Calculated properties

tetragonal double perovskite Sr2CdWO6 (I4/m)
functional: HSE06
calculated electronic band gap: 4.63 eV

Li4GeO4 (Cmcm)
functional: HSE06
calculated electronic band gap: 6.19 eV